{"formula": "Zn-doped monoclinic Hf0.5Zr0.5O2 (P21/c) with Zn on 3.12% of cation sites and charge-compensating vacancies on 1.56% of O sites", "case": "epitaxially strained to the (111) plane of the polar phase at 0% biaxial strain, in its own lowest-energy orientation, single Zr16Hf15ZnO63 SQS", "xc": "r2SCAN", "remark": "not checked against measurements; the monoclinic phase is strongly distorted", "ΔE relative to the polar Pca2_1 film [meV per formula unit]": 27.0}
{"formula": "4H-SiC (P63mc) with O on 2.78% of the Si sites (1.3×10²¹ cm⁻³)", "case": "periodic array of neutral dopants, site beside 4 C (hexagonal), at the undoped r2SCAN lattice, site symmetry m, no spin-orbit coupling", "xc": "r2SCAN", "remark": "not checked against measurements; another form is close in energy, and other methods may prefer it", "calculated centre of gravity of the lowest minority-spin impurity band in the gap above the valence-band edge [eV]": 1.52, "calculated lower edge of the lowest minority-spin in-gap impurity band relative to the VBM [eV]": 1.05, "calculated E_top − E_VBM of the lowest minority-spin in-gap impurity band [eV]": 1.83, "fractional occupancy of the lowest in-gap impurity band in the minority spin channel [%]": 0.0, "localization on O of the lowest minority-spin impurity band in the gap [%]": 11, "lowest minority-spin in-gap IB weight on O's neighbors [%]": 46}
{"formula": "zinc-blende GaP", "sg": "F-43m", "case": "N on P's site next to a vacancy of P, charge 0, spin 1/2, about C1 symmetry, nucleus: P with 4 Ga at 2.34 to 2.44 Å, 2.44 Å from the atom with the most spin", "xc": "DD-PBE0 on HSE06 geometries", "remark": "this charge is never the stable one; the isotropic part lacks core polarization", "A_iso(³¹P) [MHz]": 153, "anisotropic part of the ³¹P hyperfine tensor, (A∥ − a_iso)/2 [MHz]": 19.8}
{"formula": "amorphous SiO2 surface with 1.4 free OH/nm²", "case": "etch step (*O)3Si(OH) + HF(g) + H2O(g) → (*O)2SiF(OH) + *OH + H2O(g) (HF breaking the Si-O back bond, with H2O as the proton's relay), initial d(Si-O) = 1.62, 1.63, 1.65, 1.66 Å at the reacting Si, 1.66 Å bond broken, cell area 1.45 nm²", "xc": "transition-state theory on HSE06-D3(BJ)//r2SCAN+rVV10", "remark": "r2SCAN+rVV10 missed its lab check on barriers; one patch of a glass that a learned potential made; one site of one small amorphous model; the surface is metastable, as it has a lower form", "log10 of the forward rate constant (s⁻¹) at 25 °C, starting from the adsorbed reactant": 0.2, "log10 of the forward rate constant (s⁻¹) at 250 °C, starting from the adsorbed reactant": 5.2, "log10 of the forward rate constant (s⁻¹) at 600 °C, starting from the adsorbed reactant": 7.8}
{"formula": "Si–N bond cleavage in the silicon nitride cluster model Si(OH)3-NHSiH3 by HF with H3PO4 in aqueous solution", "case": "3 more waters included explicitly, 1 mol dm⁻³ etchant with its components already associated, proceeds associatively", "xc": "PBE0-D3(BJ)/SMD//B3LYP-D4", "remark": "this method missed its lab check", "G_rel of the intermediate (adduct, 25 °C, separated reactants as reference) [kJ mol⁻¹]": -18.2}
{"formula": "amorphous oxide with a metal composition of In:Ga:Zn = 1:4:1", "case": "O atom (bonded to 1 In and 2 Ga; 3.38 Å from the defect) at an O vacancy (charge 0; the missing O was bonded to 2 Ga and 1 Zn; nearest metals Ga at 1.6 Å, Zn at 1.7 Å, Ga at 2.2 Å, Ga at 2.6 Å and In at 3.3 Å)", "xc": "LAK on r2SCAN geometries", "remark": "such values missed their lab check; a learned potential made the glass", "¹⁷O quadrupolar coupling constant C_Q [MHz]": 4.46}
{"formula": "single Rh adatom at a close-packed step on the Au(100) surface", "xc": "transition-state theory on PBEsol with r2SCAN+rVV10's prefactor", "remark": "the same calculation in r2SCAN+rVV10 missed its lab check on barriers; a lower route may have been missed; the adatom is metastable, as it's lower once it enters or rearranges the surface; functionals disagree on its spin", "adatom jump rate per path on the terrace at 25 °C [s⁻¹]": 3.2e-10, "adatom jump rate per path on the terrace at 100 °C [s⁻¹]": 8.8e-06, "adatom jump rate per path on the terrace at 250 °C [s⁻¹]": 1.0, "adatom jump rate per path on the terrace at 400 °C [s⁻¹]": 650}
{"formula": "otherwise clean Si(001)-2×1, strained by −1.5% in its plane", "case": "reaction SiH2Cl* → SiHCl* + H* (decomposition of an adsorbed fragment; the group's H moves to a surface Si atom that is three or more bonds from its site, and its Si atom bonds to a surface Si atom that is two bonds from its site) at the two atoms of one dimer (Si-SiH2Cl and Si-Cl), 2.29 nm² cell", "xc": "rev-vdW-DF2//r2SCAN+rVV10", "remark": "r2SCAN+rVV10 missed its lab check on barriers; a bare dimer is flat rather than buckled in some state; a spin crossing wasn't calculated; the reference surface relaxed to a lower form", "Ea [eV]": 1.08, "barrier for the reverse reaction [eV]": 1.27}
{"formula": "TiSi2", "sg": "#70", "case": "randomly placed F atoms on Si sites, 6.2 defects per 100 lattice sites, i.e. 9% of the Si sublattice", "xc": "PBEsol", "remark": "many defects may have changed form on relaxing", "Fermi-level DOS per atom [states/(eV atom)]": 0.45}
{"formula": "vacancy of O at the head-to-tail 90° domain wall on (011) in polar orthorhombic (Pca21) HfO2", "case": "a twin that exchanges b and c, by the operation (a,c,b), charge 0, defect at (0.25, 0.75, 0.25) of the non-polar parent's cell, O site 3-fold in one domain and 4-fold in the other, one defect per 74 Å² of wall, wall moving with oxygen staying in its cation tetrahedron", "xc": "PBEsol on r2SCAN+rVV10 geometries", "remark": "not checked against measurements", "energy barrier for moving the defect-free domain wall over the same wall area [eV]": 0.079}
{"formula": "Sc-doped polar orthorhombic HfO2 (Pca2₁) with Sc on 6.25% of cation sites and charge-compensating vacancies on 1.56% of O sites", "case": "ε = -2% (biaxial), (001) film, Hf30Sc2O63 SQS supercell, uniform P reversal, oxygen moving across the cation planes via a Pbcm structure", "xc": "r2SCAN", "remark": "the same calculation in r2SCAN+rVV10 missed its lab check; real films switch at far lower fields", "intrinsic Ec from the steepest slope of the path (forward) [MV/cm]": 21.5, "intrinsic coercive field from max. dE/dP along the path, backward switching [MV/cm]": 22.9}
{"formula": "monoclinic ZrO2", "case": "lanthanum–vacancy complex (La_Zr–Va_O), charge -2, spin 1/2, on the O site with 3 Zr at a mean 2.09 Å, about C1 symmetry, nucleus: O with 4 Zr at 2.11 to 2.46 Å, 2.46 Å from the atom with the most spin", "xc": "HSE06", "¹⁷O principal hyperfine coupling constant (smallest in magnitude) [MHz]": -4.92, "¹⁷O HFC principal value Aii (second largest in magnitude) [MHz]": -5.39, "¹⁷O principal hyperfine coupling constant (largest in magnitude) [MHz]": -8.06, "core spin-polarisation contribution to A_iso(¹⁷O) [MHz]": 0.52}
{"formula": "amorphous oxide with a metal composition of In:Ga:Zn = 1:3:6", "case": "O atom (bonded to 1 Ga and 2 Zn; 1.66 Å from the defect) at interstitial H (charge -1; as a hydroxyl; nearest metals Zn at 2.3 Å, Zn at 2.3 Å, Zn at 2.6 Å, Zn at 2.7 Å and In at 2.8 Å)", "xc": "LAK on r2SCAN geometries", "remark": "such values missed their lab check; a learned potential made the glass; metals trap two of the electrons, and in HSE06 such forms are almost never as stable as charge +1", "¹⁷O quadrupolar coupling constant C_Q [MHz]": 4.50}
{"formula": "AlN", "sg": "#186", "case": "C on Al's site at the threading screw (c-type) dislocation, b = [0001], line direction [0001], lowest-energy core found, one defect every 10.0 Å along the line", "xc": "r2SCAN", "dNN(C) at the dislocation core, q = +1 [angstrom]": 1.32, "q_Löwdin(C) at the dislocation core, defect charge q = +1 [e]": 0.45, "separation between the most favourable binding site and the centre of the dislocation core in charge state +1 [angstrom]": 1.1, "Voronoi excess volume, before segregation, of its most favourable core site at charge +1 [%]": 11.7}
{"formula": "CH3OH* dissociation to CH3O* + H* on C6H6/Mo(321) with 1.2 C6H6 species/nm²", "case": "supercell area of 1.67 nm²", "xc": "optB88-vdW//rev-vdW-DF2", "remark": "the same calculation in rev-vdW-DF2 missed its lab check on clean surfaces' barriers; any barrier to entering the layer is left out", "apparent activation energy relative to the gas-phase reactant [eV]": -0.67}
{"formula": "reaction [V(H2O)6]³⁺ + C2H6O7P2²⁻ ⇌ [V(C2H6O7P2)(H2O)4]⁺ + 2 H2O in aqueous solution", "case": "ligand, in any protonation state: 1-hydroxyethane-1,1-diphosphonate", "xc": "LC-ωPBE-D3(BJ)/SMD//B3LYP-D4 with no outer waters", "remark": "the same calculation in ωB97M-V/SMD missed its lab check; the method's mean absolute error on like measurements is 10.4 log units", "base-10 logarithm of the binding constant K at 25 °C": 26.3}